Computed values

According to r2SCAN, a Zn atom (neighbours O at 1.91, 1.95, 1.98 and 2.02 Å; H at 1.76 Å; nearest metal Zn at 2.89 Å; 1.76 Å from the defect) at interstitial H (charge 0; as H on metal; nearest metals Zn at 1.8 Å, Zn at 2.4 Å, Ga at 2.4 Å, In at 2.5 Å and In at 2.9 Å) in InGaZnO4 (amorphous) (remark: a learned potential made the glass; this form is never the stable one in HSE06) has a s-like net spin within the atom's PAW radius of -0.013 electrons, a n_p↑ − n_p↓ within the atomic PAW sphere of -0.007 electrons and a l = 2 spin population in the atom's PAW augmentation sphere of 0.083 electrons.